First-principles data

gas-phase dissociative electron attachment e⁻ + RhMe(CO)4 → Rh(CO)4 + CH3⁻
functional: B2GP-PLYP-D3(BJ)//ωB97X-D3(BJ)
remark: not checked against measurements
thermochemical threshold energy at 0 K: 2.14 eV

gas-phase DEA channel SnF4(CO) + e⁻ → SnF3(CO)⁻ (as loosely bound fragments) + F
functional: ωB97M-V//ωB97X-D3(BJ)
remark: not checked against measurements
thermochemical threshold energy at 0 K: 0.48 eV

the gas-phase dissociative electron attachment e⁻ + PH(NH2) → PH⁻ + NH2
functional: ωB97M-V//ωB97X-D3(BJ)
remark: not checked against measurements; a structure keeps a stray imaginary mode
thermochemical threshold energy at 0 K: 2.37 eV

ion-pair process e⁻ + RuH(CO)3 → [RuH(CO)2]⁻ + [CO]⁺ + e⁻ (gas phase)
functional: B2GP-PLYP-D3(BJ)//ωB97X-D3(BJ)
remark: not checked against measurements
thermochemical threshold energy at 0 K: 13.53 eV

gas-phase dissociative electron attachment e⁻ + InH(OEt) → In(OEt) + H⁻
functional: r2SCAN-D4//ωB97X-D3(BJ)
remark: not checked against measurements
thermochemical threshold energy at 0 K: 0.35 eV

dissociative ionization of gas-phase IrO2F by electron impact to give IrO2⁺ + F + 2e⁻
functional: PBE0-D3(BJ)//ωB97X-D3(BJ)
remark: not checked against measurements
thermochemical threshold energy at 0 K: 14.57 eV

the gas-phase dissociative electron attachment e⁻ + Zn(dmae) → Zn + dmae⁻, dmae: 2-dimethylaminoethoxo
functional: B2GP-PLYP-D3(BJ)//ωB97X-D3(BJ)
remark: not checked against measurements
thermochemical threshold energy at 0 K: 0.00 eV

gas-phase dissociative electron attachment e⁻ + BMe2(OCH2CF3) → BMe(OCH2CF3) + CH3⁻
functional: PBE0-D3(BJ)//ωB97X-D3(BJ)
remark: not checked against measurements
thermochemical threshold energy at 0 K: 4.37 eV

dissociative electron capture by gaseous ZrOF2 to give ZrOF + F⁻
functional: ωB97M-V//ωB97X-D3(BJ)
remark: not checked against measurements
thermochemical threshold energy at 0 K: 3.23 eV

the gas-phase dissociative electron attachment e⁻ + SiHMe(OEt)2 → SiH(OEt)2⁻ + CH3
functional: CCSD(T)//ωB97X-D3(BJ)
remark: not checked against measurements
thermochemical threshold energy at 0 K: 2.71 eV

gas-phase dissociative ionization e⁻ + acac → CH3CCHC(O)CH3 + O⁺ + 2 e⁻, parent molecule: the neutral radical of the acetylacetonato ligand
functional: r2SCAN-D4//ωB97X-D3(BJ)
remark: not checked against measurements
thermochemical threshold energy at 0 K: 19.16 eV

gas-phase dissociative electron attachment e⁻ + SnH2(NMe2) → SnH2 + NMe2⁻
functional: ωB97M-V//ωB97X-D3(BJ)
remark: not checked against measurements
thermochemical threshold energy at 0 K: 1.08 eV